Computed values

When CsCl-type InLa in Pm-3m, #221 is calculated with DFT-PBEsol (remark: without LO-TO splitting), the highest-frequency Γ mode without LO–TO splitting is 104 cm-1.
When Ag2CaSnS4 in I-42m is calculated with DFT-HSE06, the average volume per atom is 25.9 Å^3/atom.
We ran PET-MAD-S 1.6 (machine-learned potential) on HfGa5 in Cmmm, #65 (lattice parameters set to HfAl5 values) (remark: without LO-TO splitting) and found that its highest-frequency Γ mode without LO–TO splitting is 195 cm-1.
When Al2AsPSe8 in C2, #5 is calculated with r2SCAN+D3(BJ) (remark: doubtful: it relaxed to a cell whose proportions differ from the given one's by over 8%; without LO-TO splitting), the highest-frequency Γ mode without LO–TO splitting is 441 cm-1.
We ran DFT-r2SCAN on In4AlP4As in Imm2, #44 (remark: without LO-TO splitting) and found that its highest-frequency Γ mode without LO–TO splitting is 407 cm-1.
When CaZn2GaAl in I-4m2, #119 is calculated with DFT-r2SCAN, the density of electronic states g(E) within roughly 0.2 eV on either side of the Fermi level is 0.324 states/eV per atom, the polarization-averaged intraband plasma energy is 6.439 eV, the basal-plane Drude plasma energy ħω_p is 6.697 eV, the c-axis Drude plasma frequency is 5.888 eV, the orientationally averaged ρλ figure of merit is 11.61 10⁻¹⁶ Ω m² and the bulk resistivity × MFP, basal plane is 11.04 10⁻¹⁶ Ω m².
When CsAlSe2 in C2/c, #15 is calculated with DFT-PBEsol, the B0 is 14 GPa.
When CaAgMgSi2 in I-4m2 (on the lattice of CaAgZnSi2) is calculated with MACE-MPA-0 (machine-learned potential), the lowest q = 0 optical phonon frequency ν_opt (minus sign if imaginary) is 88.14 cm-1.